{"formula": "Al4As3P", "sg": "Cm", "xc": "rSCAN", "ΔE_f [eV per atom]": -0.67}
{"formula": "O4SiSn", "sg": "P2", "xc": "GGA-PBE", "ΔE_f [eV per atom]": -2.06}
{"formula": "GaGeKO4", "sg": "P63", "xc": "GGA-PBEsol", "ΔE_f [eV per atom]": -1.91}
{"formula": "antiperovskite CSc3Sn", "xc": "GGA-PBE", "ΔE_f [eV per atom]": -0.85}
{"formula": "BiGeS7Sb3", "sg": "P3m1", "xc": "rVV10", "ΔE_f [eV per atom]": -0.39}
{"formula": "MgZn2S3", "sg": "P3m1", "xc": "GGA-PBE", "ΔE_f [eV per atom]": -1.01}
{"formula": "LuHf2Zr", "sg": "Pmm2", "xc": "GGA-PBE", "ΔE_f [eV per atom]": 0.03}
{"formula": "GaAlAsSb", "sg": "R3m", "xc": "GGA-PBE", "ΔE_f [eV per atom]": -0.24}
{"formula": "MnNi7O12", "sg": "Im-3", "xc": "PBE+U", "ΔE_f [eV per atom]": -0.94}
{"formula": "NiSi6Ti2", "sg": "Immm", "xc": "LDA", "remark": "doubtful: it includes the strain energy of another functional's geometry", "ΔE_f [eV per atom]": -0.33}
{"formula": "B2C2Cd3Sn3", "sg": "P-6m2", "xc": "GGA-PBE", "ΔE_f [eV per atom]": 0.93}
{"formula": "BInLa3", "sg": "Pm-3m", "xc": "GGA-PBE", "ΔE_f [eV per atom]": -0.18}